Within PBEsol, Tl substituting for Pb in a sheet of PbZnSeTe (1 in 9) (remark: doubtful) is found to have an E$_{vac}$ − E$_F$ of 5.48 eV. Within vdW-DF3-opt2, a (001)-oriented IrScY surface (Pnma) (d$_{slab}$ = 17.1 Å) (remark: doubtful: it includes the strain energy of another functional's geometry) is found to have a surface energy γ of 1.29 J/m2. Within HSE06, a (110)-oriented FeRuP$_4$ surface (P2/m) (d$_{slab}$ = 12.2 Å) is found to have a theoretical direct band gap of 0.316 eV. Within MACE-MPA-0 (machine-learned potential), Mg2Ir3Zn3 (Amm2) is found to have an E$_{form}$ of -0.26 eV/atom. Pd$_5$CoFe$_4$Mn$_2$ (Pmm2) was studied in PBEsol (remark: not the ground state), where its net spin moment equals 1.86 μB per atom. Within HSE06, the neutral Ir$_\text{Zn}$ defect in ZnCuIrSr (R3m) (32-atom supercell, elemental reference states) (remark: doubtful: it includes the strain energy of another functional's geometry) is found to have an energy of formation of 0.12 eV. Within MACE-MPA-0 (machine-learned potential), a neutral Co vacancy in SrRhCoSi2 (I-4m2) (25-atom cell, from the pure elements) is found to have an energy of formation of 1.58 eV. Within HSE12s, a (010)-oriented AuCaSr$_2$ surface (Pnma) (d$_{slab}$ = 20.6 Å) is found to have a mean density of states in a window of roughly ±0.2 eV centred on E$_F$ of 0.794 states/eV per atom. A two-dimensional (2D) nanosheet of MoWS$_2$Se$_2$ (P2/m) (1 ML) was studied in r2SCAN+D3(BJ), where its E$_{form}$ equals -0.76 eV/atom. CuSbSTe (C2/m) was studied in rev-vdW-DF2 (remark: doubtful: the gap is so narrow that the bands may be inverted), where its electron effective mass equals 0.06 m_e. Within PET-OMat-S (machine-learned potential), a neutral V-on-Fe antisite in Ta2VFe3 (R-3m) (24-atom cell, from the pure elements) is found to have an energy of formation of 0.15 eV. Within mBEEF, the (0001) surface of VMo4 (R-3m) (17.9 Å film) is found to have an E$_{vac}$ − E$_F$ of 3.91 eV. Within MACE-MPA-0+D3(BJ) (machine-learned potential), CdAg$_2$SiTe$_4$ (I$\bar{4}$2m) is found to have a polycrystalline shear modulus in the Voigt-Reuss-Hill approximation of 10.56 GPa, a Hill-averaged Young's modulus of 29.34 GPa, a stiffness matrix element C11 of 52.53 GPa, a stiffness matrix element C12 of 40.41 GPa, a stiffness matrix element C13 of 39.34 GPa and a stiffness matrix element C33 of 51.26 GPa. Within PET-OMat-S (machine-learned potential), CsRbSe6 (P1) is found to have an E$_{form}$ of -0.54 eV/atom. The neutral Vac$_\text{Si}$ defect in Ag$_3$SiTe$_4$ (Pmn2$_1$) (32-atom simulation cell) was studied in rMS-RPBEl, where its mean density of states in a window of roughly ±0.4 eV centred on E$_F$ equals 0.490 states/eV per atom. A neutral Sc-on-Y antisite (site 3 of 3) in Y3Sc5N8 (P2/m) (32-atom cell, from the pure elements) was studied in r2SCAN+D3(BJ), where its energy of formation equals -0.53 eV. Within PBEsol, Ir3Pt (P4/mmm) is found to have a mean density of states in a window of roughly ±0.2 eV centred on E$_F$ of 1.020 states/eV per atom and a mean Fermi speed of 5.086 10⁵ m/s. Within r2SCAN+rVV10, a (100)-oriented NiY$_2$BaO$_5$ surface (Immm) (d$_{slab}$ = 7.5 Å) (remark: not the ground state) is found to have a maximum site-projected spin moment of 1.626 μB. The neutral Vac$_\text{Hf}$ defect in ZrHfCS (P6$_3$mc) (32-atom simulation cell) was studied in PBEsol, where its mean density of states in a window of roughly ±0.4 eV centred on E$_F$ equals 0.251 states/eV per atom. Within mBEEF, a neutral O vacancy (site 1 of 3) in Fe2P2O7 (C2/m) (33-atom cell, from the pure elements) (remark: doubtful: it includes the strain energy of another functional's geometry) is found to have an energy of formation of 3.75 eV. A neutral Pt vacancy (next to 5 S and 1 Te) in a sheet of Pt3TeS5 (27-atom cell, from the pure elements) was studied in HSE06, where its energy of formation equals 2.86 eV. Within r2SCAN, the Zn$_\text{Al}$ defect in Al$_4$IrYSi$_2$ (P4/mmm) (1 of 16 replaced) is found to have a mean density of states in a window of roughly ±0.4 eV centred on E$_F$ of 0.278 states/eV per atom. Within PBEsol+DMFT, a neutral Ba vacancy (site 1 of 2) in Ba3FeSn2O9 (P-3m1) (30-atom cell) is found to have a largest screened d-shell local moment in the paramagnetic phase of 3.087 μB and a largest instantaneous d-shell magnetic moment of 3.331 μB. Within r2SCAN+rVV10, SnInAgZr (Pmmm) is found to have a mean density of states in a window of roughly ±0.4 eV centred on E$_F$ of 0.355 states/eV per atom and a mixing energy relative to ZrAgIn$_2$ and ZrAgSn$_2$ in the P4/mmm structure of -22.19 meV per atom. Within PBEsol, Ga$_3$BP$_4$ (Pmm2) is found to have a hole effective mass (harmonic mean over directions) of 0.235 m_e, a polycrystalline shear modulus in the Voigt-Reuss-Hill approximation of 65.11 GPa, a Hill-averaged Young's modulus of 159.8 GPa, an isotropic Poisson ratio (VRH) of 0.227, a hardness (Vickers, empirical estimate) of 9.831 GPa and a polycrystalline longitudinal sound velocity of 6.756 km s⁻¹. Within HSE06, the In$_\text{Ag}$ defect in Al$_8$Cu$_3$Ag$_2$ (Cmmm) (1 of 4 replaced) is found to have a mean density of states in a window of roughly ±0.4 eV centred on E$_F$ of 0.245 states/eV per atom. Within r2SCAN, the (110) surface of Sc6N5 (C2/m) (13.6 Å film) is found to have an average nearest-neighbor distance of 2.132 angstrom, a height difference between the highest and lowest nuclei in the film of 12.76 angstrom and a minimum distance between any two atoms of 2.030 angstrom. Ni$_5$MgAs$_2$ (C2/m) was studied in LDA, where its theoretical energy band gap equals 0.00 eV. Within r2SCAN+SOC, Pt$_2$GeSi$_2$ (P2$_1$/m) (remark: doubtful: it includes the strain energy of another functional's geometry) is found to have an E$_{form}$ of -0.43 eV/atom. The Ta$_\text{Nb}$ defect (next to 6 Mo, 6 Nb and 2 W) in Mo$_5$W$_2$Nb$_5$ (C2/m) (1 of 15 replaced) was studied in rev-vdW-DF2 (remark: doubtful: it includes the strain energy of another functional's geometry), where its substitution energy E$_{sub}$ equals -0.12 eV. The Ni$_\text{Pt}$ defect in Ga$_8$Pt$_6$Ge (R$\bar{3}$) (1 of 12 replaced) was studied in r2SCAN, where its substitution energy E$_{sub}$ equals 0.73 eV. Within MACE-MPA-0 (machine-learned potential), Ni$_5$Ta (C2/m) is found to have a polycrystalline shear modulus in the Voigt-Reuss-Hill approximation of 84.43 GPa, a Hill-averaged Young's modulus of 223.3 GPa, an isotropic Poisson ratio (VRH) of 0.322, a polycrystalline longitudinal sound velocity of 5.413 km s⁻¹, a speed of sound (shear waves, polycrystal) of 2.772 km s⁻¹ and a Debye temperature derived from elastic moduli of 404.4 K.